DFT results

At the rev-vdW-DF2 level, CO* on N/Ti-terminated TiN(100) (1.07 nm² cell) (remark: not checked against measurements; the surface itself rearranges; a forced packing, past saturation) shows an E_ads per adsorbate at 14.9 nm⁻² (average, negative = bound) of -0.26 eV.
At the r2SCAN+rVV10 on rescaled rev-vdW-DF2 geometries level, one Al dopant at a first-layer Pt lattice site of the Pt(111) slab (remark: the same calculation in rev-vdW-DF2 missed its lab check on pure metals) shows a reaction energy ΔE for host + Al(s) → Al-substituted host + Pt(s) of -2.66 eV and an E_seg (vs. equivalent site 4.6 Å deep, negative when this site is preferred) of 0.40 eV.
At the rev-vdW-DF2 level, the band of the antisymmetric Si-C stretch of CH3 bonded to Si (mixed with the rock of CH3 bonded to Si; one mode per cell) at the reacting site after the step N-H* + SiMe3Cl → N-SiMe3* + HCl on β-Si₃N₄(0001) covered with NH₂ (6.0 nm⁻²) and NH (6.0 nm⁻²) (1.5 nm² cell) (remark: the product may have lower forms) shows a d_avg of the bonds involved in the stretching mode of 1.884 Å.
At the HSE06 level, an interstitial H₂ in amorphous InGaZnO_x (In:Ga:Zn = 5:1:3) (remark: a learned potential made the glass; not checked against measurements) shows a standard deviation over void-adjacent sites of the lowest single-step barrier for H₂ dissociation into a metal-bound H and a hydroxyl in charge state 0 of 0.17 eV and a H₂ migration barrier standard deviation (lowest single hop per site, over sites next to voids, defect charge 0) of 0.64 eV.
At the PBEsol ΔSCF on r2SCAN+rVV10 geometries level, a C atom (bonded to 3 H and N; one of 6 alike) of intact adsorbed HfCp(NMe2)3 on bare (111)-oriented iridium surface (coverage 0.98 per nm²) (remark: not checked against measurements) shows a C 1s core-level shift (CLS) referenced to C with 3 H and one N as bonded neighbors in the free CpHf(NMe2)3 molecule, corrected by adding the work function of the adsorbate-free surface of 0.14 eV.
At the transition-state theory on optB88-vdW//r2SCAN+rVV10 level, tetrakis(ethylmethylamido)hafnium adsorbed on a full inhibitor layer of 3-hexyne (bound by hexyne → C6H9* + ½ H2; 3.4 per nm²) on W (110), bare (1.48 nm² cell) (remark: not checked against measurements; with estimated vibrations) shows a log10 of the first-order rate constant for molecular desorption in s⁻¹ at 150 °C of 9.1, a log10 of the first-order rate constant for molecular desorption in s⁻¹ at 250 °C of 11.3 and a log10 of the first-order rate constant for molecular desorption in s⁻¹ at 350 °C of 12.7.
According to HSE06, the O_N–V_N center in wurtzite AlN (space group P6₃mc) (charge -1, spin 1/2, about Cs symmetry, nucleus: Al with 2 N at 2.01 to 2.02 Å and 1 Al at 2.61 Å, with the most spin) (remark: the isotropic part lacks core polarization) has a smallest-magnitude principal value of the ²⁷Al hyperfine tensor of -12.5 MHz, a principal ²⁷Al hyperfine coupling of second-largest magnitude of -22.8 MHz and a principal ²⁷Al hyperfine coupling of largest magnitude of 33.9 MHz.
At the r2SCAN-D4/SMD//B3LYP-D4 level, the H₂O₂-induced oxidation in water of the Si–Ge linkage in a SiH₂F–GeH₃ cluster representing SiGe (3 further explicit waters, etchant at 1 mol/L, multistep oxidation) (remark: this method missed its lab check; the change with temperature is unreliable; ωB97M-V's barriers for Ge and SiGe are far above those from measured etch rates) shows a log10 of the Eyring rate constant per bond (s⁻¹) at 80 °C and 1 M etchant of 6.5.